PBEsol on rescaled r2SCAN geometries gives a self-supporting film (orientation (0001), thickness 0.44 nm) of niobium disilicide (space group P6$_{2}$22, No. 180) (2-layer slab at 300 K, current in the [10$\bar{1}$0] direction) (remark: not checked against measurements) a ratio to the bulk's conductivity (at the same constant relaxation time) of 2.67.